Calculated properties

| Crystal | System | Method | Remark | Result |
|---|---|---|---|---|
| methyl-functionalized amorphous SiO2 (model of SiOCH) with 2.8 Si-CH3/nm² and 1.4 OH/nm² | reaction O-H* + TiCl4 → O-TiCl3* + HCl, surface cell area 1.45 nm², p = 10 Pa | transition-state theory on optB88-vdW//r²SCAN+rVV10 | not checked against measurements; one patch of a glass that a learned potential made; the slab may have a lower form | Arrhenius activation energy for desorption of the gaseous product at 250 °C 0.32 eV; lg(k_des/s⁻¹) for gaseous product desorption, T = 250 °C 11.3 |
| non-crystalline Al2O3 with 7.2 surface OH groups per square nanometer | reaction O-H* + MoO2Cl2 → O-MoO2Cl* + HCl at a full inhibitor layer of butylamine (bound by BuNH2 + OH* → C4H10N* + H2O; 3.6 per nm²), less one molecule per cell,, surface cell area 1.11 nm², p = 10 Pa | transition-state theory on ωB97M-V//r²SCAN+rVV10 | not checked against measurements; one patch of a glass that a learned potential made; the separated products may be too high; the slab has a lower form; with estimated vibrations | Arrhenius activation energy for desorption of the gaseous product at 400 °C 0.57 eV; lg(k_des/s⁻¹) for gaseous product desorption, T = 400 °C 11.5 |